Computed values

- GaLa$_{3}$O$_{6}$ in Cmc2$_{1}$: DFT-r2SCAN average Bader volume per La atom 18.8 Å^3, average Bader volume per Ga atom 9.7 Å^3, average Bader volume per O atom 15.3 Å^3